Calculated properties

crystal  symmetry  system  method  result
TlMgCsF4  I4mm  -  DD-RSH-CAM  calculated max. energy gap near EF 7.310 eV; calculated occupied-unoccupied gap 7.310 eV
BaAgSi  P63/mmc  (11-20) surface, 4.4 Å film  HSE06  DOS within ~0.2 eV of EF 0.683 states/eV per atom